HSE06 hybrid DFT run on Al1 As3 Ga4 Sb2 (space group Imm2, orthorhombic), at 0.5 GPa finished: theoretical Eg = 1.01 eV
HSE06 hybrid DFT run on PbGeAl2F10 (space group C2) finished: theoretical Eg = 6.19 eV
r2SCAN+SOC run on Al1 Ga4 N1 P4 (space group R3m, rhombohedral) finished: theoretical Eg = 0.57 eV
r2SCAN-L run on Ir2 Nb3 Ti3 (space group Pmm2, orthorhombic) finished: theoretical Eg = 0.00 eV
r2SCANh run on Lu1 S2 (space group P2_1/c, monoclinic) finished: theoretical Eg = 1.00 eV
DFT-LDA run on Ba1 La1 P2 Pd2 (space group P-3m1, trigonal) finished: theoretical Eg = 0.00 eV
HSE06 hybrid DFT run on Au1 In5 Sc1 (space group P4/mmm, tetragonal), -3% uniaxial strain along [001], other dimensions held finished: theoretical Eg = 0.00 eV
M06-HF run on Ag1 In2 Na1 Te4 (space group I-42m, tetragonal) finished: theoretical Eg = 5.80 eV
GW (G₀W₀@r2SCAN) run on Li2Ba2BiSb (space group Imma), +1% biaxial strain in the (001) plane finished: theoretical Eg = 0.86 eV
HSEsol run on B1 Mo1 (space group I4_1/amd, tetragonal) finished: theoretical Eg = 0.00 eV; vs measured: band gap = 0 eV (α, metallic, no gap)
HSE12s run on Ga2 In2 S1 Te3 (space group Cmmm, orthorhombic) finished: theoretical Eg = 0.20 eV
r2SCAN meta-GGA run on Fe4 Sn1 Ti3 (space group P4/mmm, tetragonal), on the lattice of Ti3Fe4Ga finished: theoretical Eg = 0.00 eV